At the PBEsol on r²SCAN+rVV10 geometries level, wurtzite AlN with a nitrogen vacancy at a 180° domain wall on the (21-30) plane (stepped IDB* (a kink each 2½ cells), propagating through movement of those kinks, net defect charge +1, one defect in each 123 Å² of wall) (remark: not checked against measurements) shows a domain-wall motion barrier without the defect, for the same wall area of 1.397 eV.
At the HSE06 (relaxed in HSE06) level, interstitial O in amorphous In-Ga-Zn oxide (In:Ga:Zn = 2:1:2) (at a site where it rests at charge 0 as a peroxide ion, with O bonded to Zn at 1.94 Å, Zn at 1.95 Å, and O bonded to Ga at 1.90 Å, Zn at 2.10 Å, Fermi level at the conduction band minimum, against ½O2) (remark: a learned potential made the glass; not checked against measurements, and a related check on crystals missed; one site in one model) shows an E_form, charge state 0 of 0.74 eV, an E_form, charge state -1 of 0.64 eV and an E_form, charge state -2 of -0.62 eV.
At the r²SCAN level, C on N's site in BN [F-43m] (in its lowest form at each charge) (remark: not checked against measurements) shows a relaxation volume for q = +1, E_F at the VBM of 2.9 Å³, a relaxation volume for q = +1, E_F at the CBM of 3.4 Å³, a slope of defect formation energy vs. (001) biaxial tensile strain, charge state +1, Fermi level at VBM of -110 meV/% and a dE_f/dε (uniaxial stress ∥ [110], tensile ε > 0, q = +1, E_F = E_VBM) of -55 meV/%.
At the DD-RSH-CAM level, a substitutional arsenic impurity at the cadmium site (As_Cd) in wurtzite CdSe shows a d_NN(As–Se) at q = 0 of 2.58 Å and an arsenic displacement from the lattice site in the 0 charge state of 0.69 Å.
According to r²SCAN+rVV10, a 5-layer stack of WSe2 in AbA BaB CbC BaB AbA stacking (sites lettered from the bottom, anions in capitals) (remark: not checked against measurements) has an interlayer binding energy per van der Waals gap of 22.21 meV/Å^2, a Δφ (electrostatic potential in vacuum, above minus below) of 0.0 mV and an out-of-plane dipole moment per unit area P_2D (positive upward) of 0.000 pC/m.
At the r²SCAN-D4//ωB97X-D3(BJ) level, the gas-phase dissociative electron attachment e⁻ + SiMe2(OtBu) → SiMe2⁻ + OtBu (remark: not checked against measurements) shows a thermodynamic threshold (T = 0 K) of 3.26 eV.
At the GGA-PBEsol level, Be-doped rock-salt MgO (1 Be replacing Mg in 16 formula units) ((111) film at +1% biaxial strain, space group Cm, pseudocubic axes a ≤ b ≤ c, single domain at 0 K and fixed strain) (remark: not checked against measurements; r2SCAN+rVV10 misses the rise in permittivity seen in real (Be,Mg)O films) shows an effective dielectric constant perpendicular to the film plane over a ±1 MV/cm field range of 10.6, a P(1 MV/cm) − P(0) along the film normal of 0.85 μC/cm2 and an energy stored per unit volume at a through-thickness field of 1 MV/cm of 0.43 J/cm³.
According to HSE06 ΔSCF on r²SCAN geometries, a Ga atom (neighbours O at 1.83, 1.83, 1.87 and 1.88 Å; nearest metal Ga at 2.96 Å; 2.4 Å from the defect) at interstitial H (charge +1; as a hydroxyl; nearest metals Ga at 2.4 Å, Zn at 2.5 Å, Zn at 2.7 Å, Zn at 2.8 Å and Ga at 3.0 Å) in InGaZnO4 in the amorphous state (remark: not checked against measurements; a learned potential made the glass; without the cell's charged background, about 0.2 eV higher per unit of positive charge) has a Ga 2p core-level binding energy shift relative to the Ga average in the defect-free film of 0.52 eV.